Calculated properties

[DFT-PBEsol] PbCs2F2Cl2 [I4/mmm]: calculated lowest direct bandgap = 3.174 eV
[DFT-r2SCAN] ordered Ba0.75Ca0.25S [Cmmm] (remark: doubtful): CBM effective mass = 0.45 m_e